With RPBE//rev-vdW-DF2, we obtain for the reaction NH3* + I* → NH2* + HI* on Si-terminated TaSi2(10-12) (remark: not checked against measurements; the surface itself rearranges) a ΔE_rxn (species adsorbed separately) of 0.75 eV.
With r2SCAN on r2SCAN+rVV10 geometries, we obtain for the reaction Si-N + H2 → Si-H + H-N of one molecule with one Si-N bond in amorphous Si2N2O (at one 1.77 Å bond picked for a low transition state, with the attacked Si bonded to 4 N, and the leaving N to 3 Si at angles of 120° and 132° to the bond) (remark: the same calculation in r2SCAN+rVV10 missed its lab check on reaction energies; a learned potential made the glass) a net reaction energy E_rxn (reference: molecule in vacuum and empty glass matrix, negative values favorable) of 0.47 eV.
Calculations on the splitting of surface-bound HCO into surface-bound CH and one oxygen adatom on the (001) face of beta-Mo2N terminated by molybdenum and nitrogen with rev-vdW-DF2 (remark: not checked against measurements) yield a ΔE_rxn (species adsorbed separately) of -0.97 eV.
Calculations on AlH2(CH3)(a) → AlH(CH3)(a) + H(a) on IrAl(110)-Al/Ir with r2SCAN+rVV10//rev-vdW-DF2 (remark: this method puts whole depositions too far uphill; a bond is so stretched that an adsorbate may be little more than its pieces) yield a ΔE_rxn (species adsorbed separately) of -0.18 eV.
Calculations on the reaction tmeda* + O* → CH3N(CH3)CH2CHN(CH3)CH3* + OH* on Co(0001) (tmeda: tetramethylethylenediamine) with optB88-vdW//rev-vdW-DF2 (remark: not checked against measurements) yield a ΔE_rxn (species adsorbed separately) of 0.18 eV.
Calculations on the reaction MoHCp(CO)3* + O* → MoHCp(CO)2* + CO2* on Mo(110) with rev-vdW-DF2 (remark: this method puts whole depositions too far uphill) yield a ΔE_rxn (species adsorbed separately) of 0.87 eV.
With HSE06-D3(BJ)//r2SCAN+rVV10, we obtain for the reaction O-H* + HBpin → O-B(pin)* + H2 (HBpin = pinacolborane) on a-Al2O3 with an OH site density of 7.2 sites/nm² (in-plane cell area 1.11 nm²) (remark: not checked against measurements; one patch of a glass that a learned potential made; other bonds change too; the slab has a lower form) an energy of the adsorbed products relative to the separated reactants of -1.75 eV, an overall reaction energy, separated reactants to separated products of -1.62 eV and an energy required to desorb the gaseous product of 0.12 eV.
With rev-vdW-DF2//r2SCAN+rVV10, we obtain for the reaction Ge-H* + Ge2H6 → Ge-GeH3* + GeH4 on Ge(100)-(2×1), with one H on each dimer atom (1.28 nm² cell) (remark: not checked against measurements) an energy of the adsorbed products relative to the separated reactants of -0.43 eV, an overall reaction energy, separated reactants to separated products of -0.30 eV and an energy required to desorb the gaseous product of 0.13 eV.